HSE12 gives the ZrTiC$_2$(11$\bar{2}$0) surface in R$\bar{3}$m (9.5 Å thick layer) (remark: doubtful: it includes the strain energy of another functional's geometry) a surface energy of 3.59 J/m2.
hybrid DFT (HSE06) gives the Pd$_2$InSb(0 0 1) surface in P2$_1$/c (15.4 Å thick layer) (remark: doubtful: it includes the strain energy of another functional's geometry) a surface energy of 1.20 J/m2.
DFT (r2SCAN) predicts that the (100) surface of YRh2B2C in I4/mmm (7.5 Å film) has a surface energy of 2.02 J/m2.
MACE-MPA-0 (machine-learned potential) predicts that the Fe$_3$PtNi$_2$(1 0 0) surface in Cmmm (3.6 Å thick layer) has a surface energy of 2.03 J/m2.
HISS gives the Sc$_2$HfZn$_6$(10$\bar{1}$0) surface in P6/mmm (6.4 Å thick layer) (remark: doubtful: it includes the strain energy of another functional's geometry) a surface energy of 1.61 J/m2.
MS-PBEl predicts that the (100) surface of MgCdS2 in Pna21 (3.5 Å film) (remark: doubtful: it includes the strain energy of another functional's geometry) has a surface energy of 0.31 J/m2.
hybrid DFT (HSE06) predicts that the L12 Pd$_3$Sn(3 1 1) surface in Pm$\bar{3}$m (7.2 Å thick layer) (remark: doubtful: it includes the strain energy of another functional's geometry) has a surface energy of 1.43 J/m2.
N12 predicts that the TaIrCo(10$\bar{1}$0) surface in P6$_3$/mmc (14.6 Å thick layer) has a surface energy of 2.81 J/m2.